Computed values

## ZrCuGeP in P4/nmm, no. 129
r2SCAN results
bare plasma frequency ω_pl: 2.99 eV
root-mean-square Fermi velocity: 6.90 ×10⁵ m/s
ρ_0λ product: 39.7 ×10⁻¹⁶ Ω m²
smallest principal plasma frequency: 1.88 eV
ω_p,max: 3.42 eV
figure of merit ρλ along the optimal transport axis: 31.9 ×10⁻¹⁶ Ω m²